Calculated properties

Q: What does DFT (r2SCAN) give for orthorhombic Pmc2₁ MgZnO2 with Nb at 1.3×10²¹ cm⁻³ on 6.25% of Mg sites (non-SOC calculation, ordered alloy host at its undoped r2SCAN lattice constants, periodic neutral impurity array) (remark: not checked against measurements; one dopant per cell can't show mixed charge states)?
A: The number of free electrons per dopant atom is 1.